Computed values

Compound; System; Theory; Remark; Result; observed
tetragonal BaAu₂O₄(110)/rhombohedral InF₃(0001); -; r2SCAN+rVV10 with HSE06 band edges; -; "band offset VBM(BaAu₂O₄) − VBM(InF₃) 4.69 eV; band offset CBM(BaAu₂O₄) − CBM(InF₃) 1.26 eV"; -
1L MoTe₂ with an a-Y₂O₃ overlayer; -; dielectric-dependent PBE0; "a learned potential made the glass; this method failed its lab check"; computed insulator band gap 5.464 eV; -
film of cubic CoS₂(100) on orthorhombic Ca₂GeO₄(010); -; r2SCAN+rVV10; this method failed a lab check: work of separation; work of interfacial separation 0.63 J/m2; -
ScCu contact on AlGaN₂(101̄0); -; DFT (r2SCAN); -; interfacial energy γ -1.06 J/m2; -
ScPd₃ contact on ZnSe(110); -; r2SCAN with HSE06 band edges; this method failed its lab check; "electron Schottky barrier 0.60 eV; hole Schottky barrier 1.69 eV"; -
In contact on ZnTe(110); -; DFT (r2SCAN); -; interfacial energy γ 0.09 J/m2; -
Sr₅Ge₃ contact on Ge(001); -; DFT (r2SCAN); -; interfacial energy γ 0.03 J/m2; -
GaN with an a-Al₀.₈Hf₀.₂O₁.₆ overlayer; -; r2SCAN with hybrid band edges; "a learned potential made the glass; this method failed a lab check: barrier for electrons"; conduction band offset (CBO, Al₀.₈Hf₀.₂O₁.₆ relative to GaN) 2.429 eV; -
film of cubic Bi₂Ir₂O₇(100) on tetragonal Ba₂ZrS₄(001); -; r2SCAN+rVV10; -; "shortest nearest-neighbour distance across the interface 2.15 Å; dipole-induced potential shift at the interface 0.84 eV"; -
VNi2 on SiGe(110); -; DFT (r2SCAN); -; interfacial energy γ 0.16 J/m2; -
cubic YMg(100)/cubic Y₃Al₅O₁₂(100) interface; -; r2SCAN+rVV10 with HSE06 band edges; this method failed a lab check: a barrier's change between two metals on one substrate; "electron Schottky barrier 1.01 eV; hole Schottky barrier 5.23 eV"; -
Pa-3 RuSe2(100) on R-3m CuAlO2(01-12); -; r2SCAN+rVV10 with HSE06 band edges; -; "band offset VBM(RuSe₂) − VBM(CuAlO₂) -0.07 eV; band offset CBM(RuSe₂) − CBM(CuAlO₂) -2.34 eV"; -
hexagonal Zr₂InN(0001)/monoclinic AlGa₃N₄(010) [wurtzite (11-20)] interface; -; r2SCAN+rVV10 with HSE06 band edges; this method failed a lab check: a barrier's change between two metals on one substrate; "electron Schottky barrier 0.90 eV; hole Schottky barrier 2.84 eV"; -
film of tetragonal NbPd₃(001) on tetragonal ZnAl₂Se₄(100); -; r2SCAN+rVV10; -; "shortest nearest-neighbour distance across the interface 2.45 Å; dipole-induced potential shift at the interface -0.68 eV"; -
La₃Si electrode on a-Al₂O₃; -; DFT (r2SCAN); a learned potential made the glass; work function Φ of the detached electrode 2.624 eV; -
NiSi(100)/Si(111) contact with Ga dopant atoms on interfacial Si sites; 1.3×10¹⁴ per cm²; DFT (r2SCAN); "the contact is strongly strained; an idealized interface; this method failed its lab check"; "E_rel (replacing Si, NiSi atomic layer 3, ref. main interface site) 0.13 eV; ΔE (substituting for Si in bulk NiSi, relative to the main interface site) 0.40 eV"; -
InSe(0001) [P6₃/mmc]/tetragonal YVO₄(100); -; r2SCAN+rVV10 with HSE06 band edges; -; "band offset VBM(InSe) − VBM(YVO₄) 2.99 eV; band offset CBM(InSe) − CBM(YVO₄) -0.34 eV"; -
Pm-3m ScAl3(100) on Cmc21 SrBi2Ta2O9(100); -; r2SCAN+rVV10; -; "shortest nearest-neighbour distance across the interface 1.79 Å; dipole-induced potential shift at the interface 0.39 eV"; -
P-62m SrP(10-10) on P21/c La2SiO5(10-1); -; r2SCAN+rVV10; -; "work of interfacial separation 1.14 J/m2; shortest nearest-neighbour distance across the interface 2.42 Å; dipole-induced potential shift at the interface -0.41 eV"; -
cubic GaAs(110)/tetragonal InGaP₂(112) [zincblende (110)], coincidence cell 2; -; r2SCAN+rVV10 with HSE06 band edges; not checked against measurements; "band offset VBM(GaAs) − VBM(InGaP₂) 0.42 eV; band offset CBM(GaAs) − CBM(InGaP₂) -0.06 eV"; "the interface of GaAs with Ga0.5In0.5P: valence band offset = 0.3 eV (GaAs's edge is the higher); the interface of GaAs with In0.5Ga0.5P: conduction band offset = 0.19 eV (In0.5Ga0.5P's edge is the higher)"
film of tetragonal ZrH₂(101) on monoclinic GaTe(201̄); -; r2SCAN+rVV10; -; "shortest nearest-neighbour distance across the interface 2.64 Å; dipole-induced potential shift at the interface -0.10 eV"; -
Ir(111)/layered boron nitride-type BN(0001) stack; -; r2SCAN+rVV10; -; separation between the metal and substrate slabs 3.28 Å; -
tetragonal NiSi₃P₄(100)/cubic Sc₂O₃(100); -; r2SCAN+rVV10 with HSE06 band edges; -; "band offset VBM(NiSi₃P₄) − VBM(Sc₂O₃) 3.69 eV; band offset CBM(NiSi₃P₄) − CBM(Sc₂O₃) -1.08 eV"; -
Al₀.₂₅Ga₀.₇₅As₀.₁₂₅P₀.₈₇₅/AlP on Al₀.₆₈₇₅Ga₀.₃₁₂₅P(110); -; HSE06 + spin-orbit coupling; -; "band offset CBM(AlP) − CBM(Al₀.₂₅Ga₀.₇₅As₀.₁₂₅P₀.₈₇₅) -0.457 eV; band offset VBM(Al₀.₂₅Ga₀.₇₅As₀.₁₂₅P₀.₈₇₅) − VBM(AlP) 0.562 eV; computed bandgap of Al₀.₂₅Ga₀.₇₅As₀.₁₂₅P₀.₈₇₅ 2.133 eV; computed bandgap of AlP 2.238 eV"; -
Fm-3m CaF2(111) on R3m MoS2(0001); -; r2SCAN+rVV10 with HSE06 band edges; -; "band offset VBM(CaF₂) − VBM(MoS₂) -4.16 eV; band offset CBM(CaF₂) − CBM(MoS₂) 3.92 eV"; -
film of cubic Nb(110) on tetragonal TaO₂(110); -; r2SCAN+rVV10; -; "work of interfacial separation 3.02 J/m2; shortest nearest-neighbour distance across the interface 2.10 Å; contact potential difference Φ(Nb) − Φ(TaO₂) 1.13 eV"; -
Sc3CoC4 on AlGaN2(10-10); -; DFT (r2SCAN); -; interfacial energy γ 1.45 J/m2; -
film of cubic MgCu₂(111) on orthorhombic Ge₂ON₂(110); -; r2SCAN+rVV10; -; "shortest nearest-neighbour distance across the interface 2.00 Å; dipole-induced potential shift at the interface -0.79 eV"; -
Pm-3m TmAu(110) on P3121 GaAsO4(01-12); -; r2SCAN+rVV10 with HSE06 band edges; "this method failed a lab check: a barrier's change between two metals on one substrate; 4f levels left out"; "electron Schottky barrier 0.64 eV; hole Schottky barrier 4.67 eV"; -
I41/amd YSi2(001) on P-4m2 CdZnTe2(001) [zincblende (100)]; -; r2SCAN+rVV10; this method failed a lab check: work of separation; work of interfacial separation 0.57 J/m2; -
film of cubic AlP(100) on trigonal PbSb₂O₆(101̄2); -; r2SCAN+rVV10; -; "work of interfacial separation 2.65 J/m2; shortest nearest-neighbour distance across the interface 1.72 Å; dipole-induced potential shift at the interface -0.63 eV"; -
film of orthorhombic YF₃(111) on cubic InSb(110); -; r2SCAN+rVV10; -; "work of interfacial separation 0.55 J/m2; shortest nearest-neighbour distance across the interface 2.25 Å; dipole-induced potential shift at the interface -0.64 eV"; -